Simulation summary

CeGa in Pm3̄m, #221 by GGA-PBEsol (remark: doubtful) => density of states N(E) averaged over approximately EF ± 0.2 eV 3.977 states/eV per atom, spin polarization around the Fermi energy 66.74 %, relative total energy (Cmcm phase taken as zero) -10.14 meV atom⁻¹
BaLaSn₂O₆ in P4/mmm, #123 by GGA-PBEsol (remark: doubtful) => density of states N(E) averaged over approximately EF ± 0.2 eV 0.330 states/eV per atom
KAgCl₃ in R3̄c, #167 by OFR2 => density of states N(E) averaged over approximately EF ± 0.2 eV 0.275 states/eV per atom
TiTe₃ in P2₁/m, #11, under uniaxial strain of +3% in the [100] direction, other dimensions fixed by v2-sregTM => density of states N(E) averaged over approximately EF ± 0.2 eV 0.353 states/eV per atom
V₆CuTeSe in P6̄, #174, with the lattice vectors of Ti₆CuTeSe by r2SCAN+SOC => density of states N(E) averaged over approximately EF ± 0.2 eV 0.967 states/eV per atom
Pb₃HgTe₄ in P4/mmm, #123 by LDA (VWN) => density of states N(E) averaged over approximately EF ± 0.2 eV 0.443 states/eV per atom
RhCo₂Pt₂ in C2/m, #12 by SCAN+rVV10 => density of states N(E) averaged over approximately EF ± 0.2 eV 0.841 states/eV per atom, spin polarization around the Fermi energy -24.97 %, largest local spin magnetic moment μ_spin 2.155 μB
ZrCoNi in Cmcm, #63 by HISS => density of states N(E) averaged over approximately EF ± 0.2 eV 0.446 states/eV per atom, Hill-averaged shear modulus GH 62.65 GPa, polycrystalline Young's modulus (Hill) 169.0 GPa, Poisson's ratio (Hill) 0.348, speed of sound (longitudinal, polycrystalline) 5.657 km/s, S-wave velocity of the polycrystalline material 2.728 km/s
Fe4Co3Ni in I4/mmm by N12 => density of states N(E) averaged over approximately EF ± 0.2 eV 1.125 states/eV per atom, spin polarization around the Fermi energy -77.24 %, largest local spin magnetic moment μ_spin 2.596 μB
Zr2PdCu in P4/mmm, +2% uniaxial strain along [110], other dimensions held by DFT-LDA => density of states N(E) averaged over approximately EF ± 0.2 eV 1.124 states/eV per atom, average electron speed at the Fermi level 3.212 10⁵ m/s
Ti5Al2C3 in R-3m, +2% biaxial strain in the (11-20) plane by HSE12 => density of states N(E) averaged over approximately EF ± 0.2 eV 0.214 states/eV per atom
Ti₆In₂N in P3̄m1, #164 by optB88-vdW => density of states N(E) averaged over approximately EF ± 0.2 eV 1.230 states/eV per atom
TiNiCu₂ in P2₁/m, #11, -1% (001) biaxial strain by r²SCAN => density of states N(E) averaged over approximately EF ± 0.2 eV 0.602 states/eV per atom, strain energy 2.284 meV atom⁻¹, average in-plane stress (σxx + σyy)/2 (tensile > 0) -2.938 GPa
CoAu5In2Bi2 in P3m1, at 2 GPa by BEEF-vdW (remark: doubtful) => density of states N(E) averaged over approximately EF ± 0.2 eV 0.493 states/eV per atom
WPd6Au2 in C2/m by WC => density of states N(E) averaged over approximately EF ± 0.2 eV 0.775 states/eV per atom
ZrRhGa in P6₃/mmc, #194 by vdW-DF-cx => density of states N(E) averaged over approximately EF ± 0.2 eV 0.561 states/eV per atom, relative total energy (P6̄2m phase taken as zero) 52.72 meV atom⁻¹